PBE gives the (100) surface of ordered Ga0.6Al0.4Sb [I-4m2, #119] (4.4 Å film) an ionization energy of 4.95 eV.
r²SCAN gives C14 ScOs2 an E_form of -0.44 eV atom⁻¹.
LDA predicts that a substitutional Bi impurity at the Se site (Bi_Se) (site 3 of 3) in Mo3 Se3 Te5 Ti1 [P3m1, #156] (1 in 9) has a N(E) within ~0.4 eV of E_F of 0.342 states/eV per atom.
PET-OMat-S (machine-learned potential) gives the (11-20) surface of Co3 Ni2 Ru1 [P3m1, #156] (7.6 Å film) a surface energy γ of 2.47 J/m2.
MACE-MPA-0 (machine-learned potential) gives a neutral In-on-Sc antisite in ScInN2 [P-6m2] (32-atom cell, from the pure elements) an energy of formation of 3.98 eV.
PBEsol predicts that a neutral vacant Ga site (Va_Ga) (site 2 of 2) in Al1 Ga2 In1 Sb4 [Pmm2, #25] (under -1.6% of biaxial strain in the (001) plane ({001} on the underlying tetragonal axes), 32-atom cell) has an avg. 1NN radial relaxation around the defect (+ outward, − inward) of -0.397 angstrom and a displacement d_max of the most displaced host atom of 0.478 angstrom.
PW91 gives the (110) surface of Cu1 Ir1 Ni2 [Pmmm, #47] (6.3 Å film) a work function of 4.98 eV.
HSE06 predicts that Ge1 N4 Si2 [P2_1/m, #11] has a theoretical maximum gap around the Fermi energy of 4.929 eV and a theoretical HOMO-LUMO gap of 4.929 eV.